CuHfNiRh in Pmmm, no. 47, -0.8% biaxial strain in the (001) plane; HSE06; density of states within about 0.2 eV of the Fermi level 0.205 states/eV per atom; mean Fermi velocity 3.655 10⁵ m/s; energy relative to the unstrained cell 1.536 meV/atom; mean in-plane stress, positive in tension -2.249 GPa
BaCaIrAgN in Imma, +1% biaxial strain in the (001) plane, other dimensions held; PBEsol; density of states within about 0.2 eV of the Fermi level 0.412 states/eV per atom; energy relative to the unstrained cell 3.311 meV/atom; mean in-plane stress, positive in tension 2.379 GPa
Ag$_3$Pt in Pm$\bar{3}$m, no. 221, +2% uniaxial strain along [111]; HSE06; density of states within about 0.2 eV of the Fermi level 0.248 states/eV per atom; mean Fermi velocity 11.03 10⁵ m/s; energy relative to the unstrained cell 2.678 meV/atom; uniaxial stress, positive in tension 2.791 GPa
MnNi$_3$S$_4$ in P$\bar{4}$3m, no. 215; optB88-vdW+SOC; density of states within about 0.2 eV of the Fermi level 0.521 states/eV per atom
Sc3O in R-3c; r2SCAN+rVV10; density of states within about 0.2 eV of the Fermi level 1.044 states/eV per atom
F$_6$KRh in R$\bar{3}$, no. 148; PBEsol; density of states within about 0.2 eV of the Fermi level 0.847 states/eV per atom; spin polarisation near the Fermi level -99.99 %; largest spin moment on one atom 1.026 μB
Mn2Fe2PdPt in P2/m; r²SCAN (remark: not the ground state); density of states within about 0.2 eV of the Fermi level 0.676 states/eV per atom; spin polarisation near the Fermi level -53.19 %
W3Cr5 in P4/mmm; AM05+SOC; density of states within about 0.2 eV of the Fermi level 0.637 states/eV per atom
CdSn2As2 in R-3m; HSE06; density of states within about 0.2 eV of the Fermi level 0.248 states/eV per atom
CdS$_2$Sc in R$\bar{3}$m, no. 166, on the lattice of MgScS2; SCAN; density of states within about 0.2 eV of the Fermi level 0.633 states/eV per atom; mean Fermi velocity 2.719 10⁵ m/s
Sc$_4$Te$_3$ in R$\bar{3}$m, no. 166; LDA; density of states within about 0.2 eV of the Fermi level 0.823 states/eV per atom
LaMn2AlGaSi in P4mm; LDA; density of states within about 0.2 eV of the Fermi level 0.742 states/eV per atom; spin polarisation near the Fermi level -62.47 %; largest spin moment on one atom 0.637 μB
GeNbTa in Fmmm, no. 69; LDA; density of states within about 0.2 eV of the Fermi level 0.620 states/eV per atom
Si$_2$Te$_5$ in C2/m, no. 12; PBEsol (remark: doubtful: it relaxed to a cell whose proportions differ from the given one's by over 8%); density of states within about 0.2 eV of the Fermi level 0.247 states/eV per atom
ScSnSr in P4/nmm, no. 129; GAM (remark: doubtful: it relaxed to a cell whose proportions differ from the given one's by over 8%); density of states within about 0.2 eV of the Fermi level 1.411 states/eV per atom
C15 Co$_2$Ti, +3% biaxial strain in the (110) plane; LDA; density of states within about 0.2 eV of the Fermi level 1.498 states/eV per atom; energy relative to the unstrained cell 27.83 meV/atom; mean in-plane stress, positive in tension 12.13 GPa